First-principles data

Calculations on Pt occupying a lattice site of Si with additional H near the interface between a film of SiO2 and its Si(001) substrate (3.6 Å into the Si from interface 1) with HSE06 (remark: one site in one model; this method missed its lab check) yield an isotropic Pt-195 hyperfine coupling constant of the atom with the largest spin density, charge state 0 of -303.8 MHz.